[PBEsol+SOC] Sc2NbVSi2 (P-4m2, tetragonal) (remark: doubtful: it includes the strain energy of another functional's geometry): energy of mixing from ScNbSi and ScVSi in the P4/nmm structure = 0.451 meV/atom